YPtB4 in I4/mmm; r2SCAN; V/N 11.1 Å3/atom
vacancy-ordered double perovskite cesium hafnium chloride; r2SCAN with spin–orbit coupling; spin splitting of the valence band 0.00 meV; linear-in-k valence-band spin-splitting parameter 0.00 eV Å; CB spin splitting 0.00 meV; CB spin-splitting coefficient α 0.00 eV Å
As4 Ge1 Sr4 in P42/nmc; r2SCAN+rVV10; electron effective mass in the ab plane 0.45 m₀; electron effective mass along the c axis 1.7 m₀
La1 O6 Sb1 Sr2 in R-3; r2SCAN; CBM effective mass 0.47 m₀
Au1 Ba6 Ir2 in P-31m; r2SCAN; Vzz(Ba) 5.72 ×10²¹ V/m²; Ba-site field-gradient asymmetry parameter 0.92; absolute value of the nuclear quadrupole coupling constant of barium 32.7 MHz; highest NQR transition frequency for Ba 18.5 MHz
Y2Ru2Zn3 in C2/m; r2SCAN; interband contribution to ε2 at 3 eV 14; interband contribution to ε2 at 5 eV 7.4
Hf2 Pt9 Sn1 in P4/mmm; r2SCAN; distance between the nearest hafnium and platinum atoms 2.80 Å; smallest platinum–platinum separation d_min 2.81 Å; distance between the nearest platinum and tin atoms 2.84 Å
Al1 Sb1 Te3 in P21/m; r2SCAN+rVV10; E_hull 113 meV atom⁻¹; cohesive energy Ec 3.02 eV/atom; calculated density 4.98 g/cm3; formation energy with SOC -0.206 eV/atom
Tutton's salt Cs2Mg(SO4)2·6H2O; HSE06; computed energy gap 6.94 eV
Ba2 Ca1 Mn1 N4 in Pbca; r2SCAN; DOS at the Fermi level 0.30 per eV per atom
Mn1 Nb1 Ta1 in I4mm; r2SCAN; resistivity–mean free path product along the worst axis 19.6 ×10⁻¹⁶ Ω m²
K2LiZnBr5 in Cmc21; r2SCAN+rVV10; V/N 28.4 Å3/atom
Co1 In2 in P-1; r2SCAN; fractional change in magnetic moment per fractional change in volume 1.62; bulk modulus (K) 82.5 GPa
S4 Sn1 Ti1 in P2/m; r2SCAN+rVV10; intraband plasma frequency 0.49 eV; vF,rms 1.87 ×10⁵ m/s; ρ·λ 430 ×10⁻¹⁶ Ω m²; lowest plasma frequency ωp 0.41 eV; largest principal value of ωp 0.54 eV; ρλ product along the best axis 305 ×10⁻¹⁶ Ω m²
Bi1 Lu1 O3 in R3c; r2SCAN; electron effective mass in the ab plane 0.83 m₀; electron effective mass along the c axis 0.67 m₀
Ce1 H4 Ir1 in C2/c; r2SCAN; 1s orbital population per H atom (occupied states) 1.1; band center ε_1s − E_VBM of occupied H states -5.20 eV